DFT results

Calculations on ZnFeLa2N in P4/mmm with DFT-r2SCAN yield a mean Bader basin volume V_Bader of La of 23.3 Å^3, a mean Bader basin volume V_Bader of Fe of 17.8 Å^3, a mean Bader basin volume V_Bader of Zn of 26.9 Å^3 and a mean Bader basin volume V_Bader of N of 12.9 Å^3.
Calculations on AlNi2Y4Ge4 in C2/m with DFT-r2SCAN yield a L* (CIELAB colour) of 76, an a* value of 0.00, a CIELAB b* (+ yellow, − blue) of 2 and a chroma C* of 2.